Calculated properties

formula & symmetry & case & functional & remark & result \\
\hline
LaSc & P4/mmm, no. 123 & -1% biaxial strain in the (001) plane & PBEsol & - & lowest optical phonon at the zone centre (negative if imaginary) 156.4 cm⁻¹ \\
Sn2Si3CGe4 & Imm2, no. 44 & +2% biaxial strain in the (001) plane & GFN1-xTB (tight binding) & - & volume 21.9 Å³/atom \\
HfZr2Nb2N5 & R3m, no. 160 & - & LDA & doubtful: it includes the strain energy of another functional's geometry & formation energy -1.87 eV/atom \\
GeTiO3 & Pm-3m & - & PBEsol & - & shear modulus (Hill average) 88.37 GPa; Young's modulus (Hill average) 230.8 GPa; elastic constant C11 347.7 GPa; elastic constant C12 123.4 GPa; elastic constant C44 75.30 GPa \\
Pt2PdNiSi4 & Pm, no. 6 & at 15 GPa & PBE & - & volume 13.5 Å³/atom \\
SrMn2O4 & Pnma, no. 62 & - & PBE+U & - & largest spin moment on one atom 4.020 μB \\
SbGaP2 & P-4m2, no. 115 & - & WC+SOC & - & calculated band gap 0.00 eV \\
Ba3BPO3 & P63/mmc & -1% biaxial strain in the (0001) plane & r2SCAN & - & lowest optical phonon at the zone centre (negative if imaginary) 47.29 cm⁻¹; mean electronic relative permittivity 4.705; long-wavelength refractive index (mean over directions) 2.169 \\